Simulation summary

Crystal & Case & Functional & Remark & Mean carbon-copper bond length to the surface [angstrom] & Mean nitrogen-copper bond length to the surface [angstrom] & Average total Bader charge of the largest chemisorbed fragment of a molecule [e] & Change in surface dipole moment per simulation cell from the uninhibited surface (positive when its positive end faces outward) [e Å] \\
\hline
Cu (111), bare & inhibitor layer of tris(dimethylamino)(methyl)silane (bound by SiMe(NMe2)3 → SiC7H20N3* + ½ H2), 1.48 nm² cell, 0.7 molecules per nm² & r2SCAN+rVV10 & this layer may not form & 2.22 & 2.20 & -0.23 & 1.10 \\